At the r2SCAN meta-GGA level, a (110) slab of Ge2 In1 Y2 (P4/mbm) shows a vacuum work function of 3.53 eV.
According to r2SCAN meta-GGA, the (201) surface of Pd3P (Pnma) has a vacuum work function of 4.85 eV.
According to DFT (PBEsol), the (211) surface of LaErIr2 (P4/mmm) has a vacuum work function of 2.90 eV.
At the r2SCAN meta-GGA level, the (11-26) surface of NbW9 (R-3m) shows a vacuum work function of 4.08 eV.
According to r2SCAN meta-GGA, a (110) slab of In2 N1 Sc6 (Fm-3m) has a vacuum work function of 3.39 eV.
At the DFT (PBEsol) level, a (001) slab of P1 Ti3 (Pnma) shows a vacuum work function of 3.61 eV.
According to r2SCAN meta-GGA, the (010) surface of ScRh4Si2 (Pnma) has a vacuum work function of 4.46 eV.
At the r2SCAN meta-GGA level, a (041) slab of P1 Zr3 (Cmcm) shows a vacuum work function of 3.52 eV.
According to r2SCAN meta-GGA, a (0001) slab of B1 Ni1 Ta1 (P-3m1) has a vacuum work function of 3.82 eV.